{"compound": "CoB", "space_group": "Pnma", "method": "r2SCAN, quasi-harmonic to first order", "mean linear thermal expansion at 300 K by r2SCAN [10⁻⁶/K]": 7.5, "mean linear thermal expansion from 300 to 1000 K by r2SCAN [10⁻⁶/K]": 9.4, "mean Grüneisen parameter at 300 K by r2SCAN": 1.79, "thermal pressure coefficient at 300 K by r2SCAN [MPa/K]": 7.04}